First-principles data

r²SCAN with spin-orbit coupling predicts that CuAu-ordered CuAlSe2 (P-4m2) has a valence-band-edge spin splitting calculated with r²SCAN of 0.000 meV, a Rashba parameter at the VBM (r2SCAN) of 0.04 eV Å, a r2SCAN spin splitting at the conduction band minimum of 0.000 meV, a CBM Rashba splitting parameter calculated with r²SCAN of 0.06 eV Å and a fraction of the CBM spin texture along a single axis (r2SCAN) of 50 %.